Within GGA-PBEsol, Ir4PdAuZn6 (I4/mmm, No. 139) is found to have a bulk modulus K of 205 GPa.
Cd2Zn3SSe4 (Cm) was studied in MACE-MPA-0 (machine-learned potential), where its bulk modulus K equals 50 GPa.
HgTlGaSnBr4 (Cm) was studied in GGA-PBEsol, where its bulk modulus K equals 19 GPa.
Within GGA-PBEsol, CaAuSb (P6_3mc, No. 186) is found to have a bulk modulus K of 64 GPa.
Within GGA-PBEsol, Na2CdGeSe3S (Cm, No. 8) is found to have a bulk modulus K of 29 GPa.
Within GGA-PBEsol, Nb2Zr4B3C (C2, No. 5) is found to have a bulk modulus K of 159 GPa.
Within HISS, PbSi2CGe2 (P3m1) is found to have a bulk modulus K of 94 GPa.
BaPtInSn2 (Imm2, No. 44) was studied in PET-OMAD-S (machine-learned potential), where its bulk modulus K equals 64 GPa.
BaSr2SnO (P4/mmm, No. 123) was studied in SevenNet-0 (machine-learned potential), where its bulk modulus K equals 42 GPa.
Pd2Sn2SeS5 (Cm, No. 8) was studied in rVV10, where its bulk modulus K equals 30 GPa.
Within SevenNet-0 (machine-learned potential), KTl2TaO4 (Cm, No. 8) is found to have a bulk modulus K of 20 GPa.
BaAgZn2 (R3m) was studied in PET-OMAD-S (machine-learned potential), where its bulk modulus K equals 42 GPa.